{"compound": "Ta₅N₆", "space_group": "#193", "system": "F bound to the N vacancy, F coordinated by 4 Ta and 4 N", "method": "r²SCAN", "remark": "the real crystal is probably full of vacancies, unlike this ideal one", "minimum F-Ta distance [angstrom]": 2.24, "minimum F-N distance [angstrom]": 2.52, "off-center displacement of F from the vacancy at the nearest ideal N site [angstrom]": 0.94}